Simulation summary

crystal  symmetry  case  functional  mean transverse strain [%]
Mg2Cu3S4Te  R3m  -3% uniaxial strain along [0001]  r2SCAN  0.964
Hf2ZrRh  P4/mmm  +1.6% uniaxial strain along [110]  r2SCAN  -0.571
rhombohedral ordered Mg0.4Cd0.6S0.6Te0.4  R3m  -0.8% uniaxial strain along [11-20]  HSE06  0.260
tetragonal SrPdAuSi2  I-4m2  +2.4% uniaxial strain along [110]  r2SCAN  -0.814
hexagonal PbAt2  P63mc  -1.2% uniaxial strain along [11-20]  r2SCAN+rVV10  0.343
rhombohedral Sr3Ca3SnS8  R-3m  +1.5% uniaxial strain along [11-20]  r2SCAN  -0.374
trigonal In2GaTeSe2  P3m1  -1.6% uniaxial strain along [11-20]  r2SCAN+D3(BJ)  0.416
trigonal Ga4N3As  P3m1  +1.5% uniaxial strain along [1-100]  r2SCAN  -0.395